Calculated properties

r²SCAN+rVV10 predicts that PbSn [Pmna, No. 53] has a DOS within ~0.2 eV of EF of 0.168 states/eV per atom. GGA-PBEsol predicts that Mg4IrAgSn2 [P-6m2, No. 187] has a DOS within ~0.2 eV of EF of 0.257 states/eV per atom, a Hill shear modulus of 33.78 GPa, a Young's modulus (Voigt–Reuss–Hill average) of 88.75 GPa, an elastic stiffness coefficient c11 of 151.5 GPa, an elastic stiffness coefficient c12 of 103.7 GPa and an elastic stiffness coefficient c13 of 22.58 GPa. GGA-PBEsol predicts that Sc3Ag2Zn3 [P-62m, No. 189] has a DOS within ~0.2 eV of EF of 0.867 states/eV per atom. r²SCAN+D3(BJ) gives Zr3SeTe5 [P3m1, No. 156] a DOS within ~0.2 eV of EF of 0.203 states/eV per atom. HSE12s predicts that ZrPdAuSn [F-43m, No. 216] (constrained to the ZrPdCuSn lattice) has a DOS within ~0.2 eV of EF of 0.277 states/eV per atom. r²SCAN+SOC predicts that L12 PtPd3 [Pm-3m, No. 221] has a DOS within ~0.2 eV of EF of 1.732 states/eV per atom and a ⟨vF⟩ of 2.584 10⁵ m/s. Measurements on unstrained Fe3Ga (Fm-3m) find an ordered moment of 1.5 μB (for Fe, 298 K, site A). DFT-LDA predicts that D019 Fe3Ga [P63/mmc] (+0.8% uniaxial strain along [0001]) has a DOS within ~0.2 eV of EF of 1.092 states/eV per atom, a near-EF spin polarization of 14.84 %, a largest single-site spin moment (m_max) of 1.759 μB, an E(ε) − E(0) of 0.625 meV/atom and a σ (uniaxial, tension positive) of 2.545 GPa. HISS predicts that MnRhCoSi [F-43m] has a DOS within ~0.2 eV of EF of 0.249 states/eV per atom, a near-EF spin polarization of 28.42 %, a Hill shear modulus of 87.80 GPa, a Young's modulus (Voigt–Reuss–Hill average) of 225.4 GPa, an elastic stiffness coefficient c11 of 261.3 GPa and an elastic stiffness coefficient c12 of 129.6 GPa. GGA-PBEsol predicts that Cr3Al [Fm-3m] (remark: doubtful) has a DOS within ~0.2 eV of EF of 0.537 states/eV per atom, a ⟨vF⟩ of 1.933 10⁵ m/s, a near-EF spin polarization of -17.87 % and a largest single-site spin moment (m_max) of 1.907 μB. r²SCAN gives Pt5In [P-62m, No. 189] ((0001)-plane biaxial strain: +1.6%, cell clamped out of plane) a DOS within ~0.2 eV of EF of 1.063 states/eV per atom, an E(ε) − E(0) of 11.91 meV/atom and a mean in-plane stress (negative in compression) of 6.989 GPa. GGA-PBEsol gives Ca6PtAg [Amm2, No. 38] a DOS within ~0.2 eV of EF of 0.790 states/eV per atom. MS2 gives MoGe2 [Fddd, No. 70] (constrained to the TiGe2 lattice) a DOS within ~0.2 eV of EF of 0.280 states/eV per atom. r²SCAN predicts that TiRh5 [Cmmm, No. 65] (under an applied pressure of 10 GPa) has a DOS within ~0.2 eV of EF of 0.976 states/eV per atom. r²SCAN-L predicts that SrScIr4 [F-43m, No. 216] (constrained to the SrYIr4 lattice) has a DOS within ~0.2 eV of EF of 0.925 states/eV per atom. HSE predicts that YAu4 [I4/mmm, No. 139] has a DOS within ~0.2 eV of EF of 0.352 states/eV per atom. GGA-PBEsol predicts that Mg4RhNi [P4/mmm, No. 123] (remark: doubtful) has a DOS within ~0.2 eV of EF of 0.389 states/eV per atom. HSE predicts that La3Sb2S [P-3m1] has a DOS within ~0.2 eV of EF of 0.307 states/eV per atom. r²SCAN+rVV10 gives Hf4GeC2S [P-6m2, No. 187] a DOS within ~0.2 eV of EF of 0.332 states/eV per atom. HSE gives Ca2CuZn3 [R-3m, No. 166] a DOS within ~0.2 eV of EF of 0.463 states/eV per atom. GGA-PBEsol gives CuO [P42/mmc, No. 131] a DOS within ~0.2 eV of EF of 0.557 states/eV per atom and a ⟨vF⟩ of 2.974 10⁵ m/s. GGA-PBEsol gives Pd2AgGa2 [P-3m1, No. 164] a DOS within ~0.2 eV of EF of 0.352 states/eV per atom. HSE predicts that In3S [R-3m] (on the lattice of In3Se) has a DOS within ~0.2 eV of EF of 0.293 states/eV per atom and a ⟨vF⟩ of 9.189 10⁵ m/s. GGA-PBEsol predicts that Ti2RhPdGa2 [P-6m2, No. 187] has a DOS within ~0.2 eV of EF of 0.487 states/eV per atom, a Hill shear modulus of 54.63 GPa, a Young's modulus (Voigt–Reuss–Hill average) of 148.1 GPa, an elastic stiffness coefficient c11 of 299.2 GPa, an elastic stiffness coefficient c12 of 144.5 GPa and an elastic stiffness coefficient c13 of 97.68 GPa. rev-vdW-DF2 gives TeSe2 [Cmmm] a DOS within ~0.2 eV of EF of 0.648 states/eV per atom, a ⟨vF⟩ of 4.254 10⁵ m/s and a relative energy E_rel (reference: C2 structure) of 93.08 meV/atom. GGA-PBEsol gives NbCu2 [Immm, No. 71] a DOS within ~0.2 eV of EF of 0.445 states/eV per atom and a ⟨vF⟩ of 4.368 10⁵ m/s. rVV10+SOC gives Hf2TaS3Te3 [P3m1, No. 156] a DOS within ~0.2 eV of EF of 0.502 states/eV per atom. HSE gives TiTaGaC [P-3m1, No. 164] (constrained to the HfTaGaC lattice) a DOS within ~0.2 eV of EF of 0.270 states/eV per atom. DFT-LDA gives In2Se [P-3m1, No. 164] a DOS within ~0.2 eV of EF of 0.299 states/eV per atom and a ⟨vF⟩ of 8.982 10⁵ m/s. r²SCAN gives Mg3Y2Sc [P4/mmm, No. 123] a DOS within ~0.2 eV of EF of 1.160 states/eV per atom, a Drude plasma energy ħω_p averaged over directions of 3.864 eV, a ħω_p,ab of 3.947 eV, a Drude plasma energy ħω_p along the c axis of 3.692 eV, an orientation-averaged ρλ product of 12.88 10⁻¹⁶ Ω m² and a ρλ perpendicular to the c-axis of 12.08 10⁻¹⁶ Ω m². optB86b-vdW predicts that A15 V3Al has a DOS within ~0.2 eV of EF of 1.864 states/eV per atom, a near-EF spin polarization of 1.21 % and a largest single-site spin moment (m_max) of 0.153 μB. HSE predicts that NbMnTe4 [P2/m] has a DOS within ~0.2 eV of EF of 0.288 states/eV per atom, a near-EF spin polarization of 58.57 % and a largest single-site spin moment (m_max) of 4.179 μB. GGA-PBEsol gives AgSbSn [Amm2, No. 38] a DOS within ~0.2 eV of EF of 0.376 states/eV per atom, a ⟨vF⟩ of 9.483 10⁵ m/s, a Drude plasma energy ħω_p averaged over directions of 7.153 eV and an orientation-averaged ρλ product of 11.15 10⁻¹⁶ Ω m².